Within LDA, a (11-20) slab of trigonal In2AlSb3 (P3m1) (6.7-Å-thick slab) is found to have a CBM depth below vacuum of 4.85 eV.
Within PBEsol, orthorhombic LiBiI4 (Imma) is found to have a volume of 36.7 Å³ per atom.